{"compound": "alpha-Al2O3", "space_group": "R-3c", "system": "C on Al's site next to a vacancy of O, charge +3, atom: Al with 5 O at 1.75 to 1.97 Å, 2.1 Å from the defect", "method": "DFT (r2SCAN)", "Bader charge of Al (ground state) [e]": 2.49, "change in the Bader charge of Al (from the perfect crystal) [e]": -0.02}
{"compound": "glassy InGaZnO4", "system": "O atom (bonded to 1 In, 1 Ga and 2 Zn; 2.97 Å from the defect) at an O vacancy (charge 0; the missing O was bonded to 3 In and 1 Zn; nearest metals Zn at 1.6 Å, In at 2.0 Å, In at 2.3 Å, In at 2.5 Å and Zn at 3.0 Å)", "method": "DFT (r2SCAN)", "remark": "not checked against measurements; a learned potential made the glass; with the core hole its sign may differ", "initial-state O 1s binding-energy shift (relative to its element's mean in the defect-free film) [eV]": -0.09, "initial-state O 1s binding-energy shift (relative to the same atom without the defect) [eV]": 0.16}
{"compound": "isolated Mg atom on suspended pristine graphene", "method": "r2SCAN+rVV10", "remark": "not checked against measurements", "barrier to pass through the sheet from where it lands [eV]": 10.17}
{"compound": "non-crystalline In–Ga–Zn oxide with [In]:[Ga]:[Zn] = 3:1:2", "system": "In atom (bonded to 6 O; 2.61 Å from the defect) at an O vacancy holding one H (charge +1; as H on metal; the missing O was bonded to 3 In and 1 Zn; nearest metals Zn at 1.7 Å, In at 2.2 Å, In at 2.5 Å, In at 2.6 Å and In at 3.4 Å)", "method": "LAK on r2SCAN geometries", "remark": "such values missed their lab check, which had only other elements; a learned potential made the glass; includes a lasting rearrangement of the glass", "quadrupole coupling C_Q of ¹¹⁵In [MHz]": 179}
{"compound": "H-terminated Si(001)-(2×1)", "system": "reaction GaCH3(g) + H* → GaH(CH3)* (insertion in a surface bond) at a surface Ge atom next to Si, 2.36 nm² cell", "method": "HSE06-D3(BJ)//r2SCAN+rVV10", "remark": "not checked against measurements", "adsorption energy before reaction (negative if bound) [eV]": -0.80, "reaction energy (from the separated reactants to the product) [eV]": -1.46}
{"compound": "glassy In2O3", "system": "O atom (of a hydroxyl; neighbours In at 2.18 Å (which has 6 O), In at 2.18 Å (5 O), In at 2.57 Å (6 O); H at 0.970 Å; 0.97 Å from the defect) at interstitial H (charge +1; as a hydroxyl; nearest metals In at 2.6 Å, In at 2.6 Å, In at 2.8 Å, In at 2.8 Å and In at 3.5 Å), 1 eV broadening, energy scale calibrated to ZnO's measured peak", "method": "LAK with a full core hole on r2SCAN geometries", "remark": "such values missed their lab check; a learned potential made the glass", "onset of the O K-edge absorption (where the cross-section reaches 0.25 Mb) [eV]": 533.44, "centroid of the O K-edge absorption (over 528 to 548 eV) [eV]": 538.75, "peak energy of the O K-edge absorption (1st of 2 peaks) [eV]": 536.2, "peak energy of the O K-edge absorption (2nd of 2 peaks) [eV]": 540.3}
{"compound": "the gas-phase ion-pair formation e⁻ + GeF3Br → GeF2Br⁺ + F⁻ + e⁻", "method": "PBE0-D3(BJ)//ωB97X-D3(BJ)", "remark": "not checked against measurements", "thermochemical threshold energy at 0 K [eV]": 10.98}
{"compound": "Si-doped wurtzite Al0.75Sc0.25N with Si on 6.25% of cation sites and charge-compensating vacancies on 2.08% of cation sites", "system": "(0001) film at 0% biaxial strain, one quasi-random Al32Sc12Si3N48 cell", "method": "DFT (r2SCAN)", "remark": "the same calculation in r2SCAN+rVV10 missed its lab check", "optical permittivity perpendicular to c": 4.78, "optical permittivity along c": 5.00}
{"compound": "rutile TiO2 with 1 B for Ti and 1 F for O in 8 formula units", "system": "lowest arrangement found, stress-free, space group P1", "method": "DFT-PBEsol", "remark": "not checked against measurements", "lowest zone-center optical phonon (24-atom cell, no LO-TO splitting) [cm-1]": 65, "highest zone-center optical phonon (24-atom cell, no LO-TO splitting) [cm-1]": 1200}
{"compound": "β-Si3N4", "system": "oxygen interstitial defect, charge -1, spin 1/2, about Cs symmetry, nucleus: Si with 4 N at 1.74 Å, 3.06 Å from the atom with the most spin", "method": "PBEsol on HSE06 geometries", "remark": "this charge is never the stable one; the isotropic part lacks core polarization", "isotropic ²⁹Si hyperfine coupling a [MHz]": -1.54, "axial ²⁹Si hyperfine coupling b (A∥ = a + 2b) [MHz]": -0.53}
{"compound": "*SiF3N(CH3)2 → *SiF2N(CH3)2 + *F on NiSi2(111) (Si-terminated)", "method": "RPBE//rev-vdW-DF2", "remark": "not checked against measurements", "reaction energy (each species adsorbed separately) [eV]": -0.15}
{"compound": "surface-bound SiH2OCH(CH3)2 on silicon-terminated C54-TiSi2(111)", "method": "r2SCAN+rVV10//rev-vdW-DF2", "remark": "the same calculation in rev-vdW-DF2 missed its lab check", "formation energy (against CH4(g), H2O(g), SiH4(g) and H2(g)) [eV]": 0.71}
{"compound": "the gas-phase dissociative electron attachment e⁻ + WCp(CO)(NO) → W(CO)(NO) + Cp⁻", "method": "B2GP-PLYP-D3(BJ)//ωB97X-D3(BJ)", "remark": "not checked against measurements; the double hybrid and the other functionals disagree; a ground state's spin is unsure; spin-contaminated", "thermochemical threshold energy at 0 K [eV]": 4.12}
{"compound": "elementary step CCHO* + * → CCO* + H* on Ir(211)", "method": "harmonic transition-state theory on rev-vdW-DF2", "remark": "this method missed its lab check on barriers", "log10 of the forward rate constant in s⁻¹ (200 °C)": 7.5, "log10 of the forward rate constant in s⁻¹ (300 °C)": 8.7, "log10 of the forward rate constant in s⁻¹ (400 °C)": 9.5, "log10 of the backward rate constant in s⁻¹ (300 °C, per site at unit coverages)": 5.2}
{"compound": "monoclinic HfO2", "space_group": "P21/c, no. 14", "system": "cadmium substituting for hafnium, net spin 1 μB at charge -1 and 0 μB at charge -2", "method": "HISS", "remark": "one charge is never the lowest (negative U); such values missed their lab check", "emission width at 0 K (electron capture at charge -1) [eV]": 0.57}
{"compound": "atomic H adsorbed on Si-terminated CoSi2(111) precovered with 4.0 (Cp) per nm²", "system": "1.49 nm² cell", "method": "RPBE//rev-vdW-DF2", "remark": "the same calculation in rev-vdW-DF2 missed its lab check on clean surfaces", "formation energy (against H2(g)) [eV]": -0.33}